Computed values

* MgB2C2 in P-3m1, #164: r2SCAN meta-GGA total magnetic moment per atom 0.00 μB/atom
* Ti2MoTe2S4 in R-3m, #166: r2SCAN meta-GGA total magnetic moment per atom 0.00 μB/atom
* Mg2In2Sn2O9 in P-3c1, #165: r2SCAN meta-GGA total magnetic moment per atom 0.00 μB/atom
* NaSc2S3 in P6_3/mmc, #194: r2SCAN meta-GGA total magnetic moment per atom 0.00 μB/atom
* Dion–Jacobson KCa2Nb3O10 in P2_1/m, #11: r2SCAN meta-GGA total magnetic moment per atom 0.00 μB/atom
* LaPd5Hg4 in Cmmm, #65: r2SCAN meta-GGA total magnetic moment per atom 0.00 μB/atom
* Pb3CuSiSe4Br3 in P6_3, #173: r2SCAN meta-GGA total magnetic moment per atom 0.00 μB/atom
* Ba12Zr9Mo2O36 in Cmmm: r2SCAN meta-GGA total magnetic moment per atom 0.00 μB/atom
* LuAl23B48 in R-3m, #166: r2SCAN meta-GGA total magnetic moment per atom 0.00 μB/atom
* Zn2SnSiN4 in Pc: r2SCAN meta-GGA total magnetic moment per atom 0.00 μB/atom
* Sr6CrTi5IrV11O48 in P1: r2SCAN meta-GGA total magnetic moment per atom 0.00 μB/atom
* EuGe16Te31 in P1, #1: HSEsol (remark: the magnetic order is undecided) total magnetic moment per atom 0.15 μB/atom
* Re2Se3S in P-1: HSE06 hybrid DFT total magnetic moment per atom 0.00 μB/atom
* Sm4LuAg8In3 in Pm-3m, #221: r2SCAN meta-GGA (remark: 4f moments left out) total magnetic moment per atom 0.00 μB/atom
* Pd6Ga2Al5 in R-3m, #166: r2SCAN meta-GGA total magnetic moment per atom 0.00 μB/atom
* CoNiBeGe in F-43m, #216: r2SCAN meta-GGA total magnetic moment per atom 0.33 μB/atom
* CsAg in P213: r2SCAN meta-GGA total magnetic moment per atom 0.00 μB/atom
* KBiS2 in R-3m, #166: r²SCAN+rVV10 total magnetic moment per atom 0.00 μB/atom
* Ba2InAlO5 in P4/ncc: HSE06 hybrid DFT total magnetic moment per atom 0.00 μB/atom
* Ba2Sc8Mg6Zr8PdC11 in R-3m, #166: r2SCAN meta-GGA (remark: the magnetic order is undecided) total magnetic moment per atom 0.03 μB/atom
* Zr3Ru4Bi in P4/mmm, #123: r²SCAN+rVV10 (remark: the magnetic order is undecided) total magnetic moment per atom 0.11 μB/atom
* Li4CaO3 in R-3m, #166: r2SCAN meta-GGA total magnetic moment per atom 0.00 μB/atom
* WSi2O6 in Pbcn: r²SCAN+U total magnetic moment per atom 0.00 μB/atom
* LiMgB15C3N12 in P-3: r2SCAN meta-GGA total magnetic moment per atom 0.00 μB/atom